Computed values

Task: estimate the DD-PBE0 on HSE06 geometries result for the Mg(Al)-O(N) associate in 2H-aluminium nitride (charge +1, spin 1/2, about Cs symmetry, nucleus: Al with 4 N at 1.87 to 1.91 Å, 1.91 Å from the atom with the most spin, mean of 2 alike).
Answer: ²⁷Al quadrupolar coupling constant 5.69 MHz and N↑ − N↓ in the atom's Voronoi cell -0.005 electrons